DFT results

When the Rh/3-layer AlP/Si(110) heterostructure is calculated with r2SCAN, the electron barrier is 0.960 eV.
When W7Mo2Ge (P-4m2) is calculated with r2SCAN meta-GGA, the density is 16.33 g/cm³, the energy above competing phases is 121 meV/atom, the cohesive energy is 7.02 eV/atom and the states at Fermi level is 0.44 per eV per atom.
We ran vdW-DF3-opt2 on GeO (Pnma) and found that its net magnetic moment is 0.00 μB per atom.
We ran r2SCAN meta-GGA on lithium zinc antimonide (Li2ZnSb) (Fm-3m) and found that its formation energy is -0.38 eV per atom.
We ran DD-RSH-CAM with spin-orbit coupling on Cl3GeRb (P21/m) and found that its computed excess of the least direct gap over the band gap by DD-RSH-CAM is 0.02 eV.
When the Si(001) surface with 1 B, 1 Cl and 4 H atoms added (configuration 146697) is calculated with r2SCAN meta-GGA, the energy from the start is -4.93 eV.
We ran r2SCAN meta-GGA on alpha-W and found that its formation energy is 0.00 eV per atom.
When the platinum overlayer separated from the (110) surface of GaP by 1 planes of MgS is calculated with LDA, the electron barrier is 1.86 eV, the log10 of the density of mid-gap states is 14.00 per eV and cm², the work of separation is 1.62 J/m² and the pinning slope S is 0.33.